## breithauptite (NiSb) (space group P63/mmc), -2% uniaxial strain along [0001]
DFT-PBEsol results
remark: without LO-TO splitting
highest zone-center phonon frequency: 285 cm⁻¹

## Cs<sub>2</sub>HfS<sub>3</sub> (space group P2<sub>1</sub>/m)
GLLB-SC results
remark: doubtful
hole mass (harmonic mean over directions): 1.008 m_e

## Ge<sub>2</sub>Sb<sub>2</sub>SeTe<sub>4</sub> (space group Cm), -3% biaxial strain parallel to (010)
DFT-PBEsol results
volume: 27.5 Å³ per atom

## Au<sub>2</sub>BiS<sub>3</sub> (space group P2<sub>1</sub>/c)
DFT-PBEsol results
volume: 23.2 Å³ per atom

## Al<sub>2</sub>GaP<sub>3</sub> (space group Cc)
rSCAN results
remark: doubtful: it includes the strain energy of another functional's geometry
formation energy: -0.69 eV per atom

## CdBe4SSe4 (space group Imm2)
DFT-PBEsol results
static dielectric constant: 8.7

## CuGeHf (space group I4/mmm)
DFT-PBEsol results
density of states within about 0.2 eV of the Fermi level: 0.272 states/eV per atom

## Al2Ni3P (space group R-3m)
DFT-PBE results
density of states within about 0.2 eV of the Fermi level: 0.395 states/eV per atom

## NiFe (space group P4mm), -0.5% biaxial strain in the (001) plane
PET-OMat-S (machine-learned potential) results
energy relative to the unstrained cell: 0.399 meV/atom
mean in-plane stress, positive in tension: -1.164 GPa

## AlAsPTl (space group P3m1)
DFT-PBEsol results
remark: doubtful
shear modulus (Hill average): 27.70 GPa
Young's modulus (Hill average): 72.52 GPa
elastic constant C11: 100.6 GPa
elastic constant C12: 50.17 GPa
elastic constant C13: 34.96 GPa
elastic constant C33: 129.7 GPa

## GeMgO<sub>6</sub>SnZn (space group R3), at a pressure of 2 GPa
MACE-MPA-0+D3(BJ) (machine-learned potential) results
volume: 10.7 Å³ per atom

## CuFe<sub>2</sub>Ni<sub>5</sub> (space group Pmmm), +0.5% biaxial strain parallel to (001)
MACE-MPA-0 (machine-learned potential) results
volume: 11.4 Å³ per atom

## Zn2HgS2Se (space group P3m1)
vdW-DF results
lowest optical phonon at the zone centre (negative if imaginary): 29.74 cm⁻¹

## BiInSe3, sheet, +1.5% biaxial strain in its plane
DFT-PBEsol results
remark: without LO-TO splitting
highest zone-center phonon frequency: 190 cm⁻¹

## Mn₂ReCSn (space group #123)
DFT-PBEsol results
volume: 12.4 Å³ per atom

## BaSrTi2O6 (space group P4/mmm)
DFT (LDA) results
mean electron effective mass: 0.53 electron masses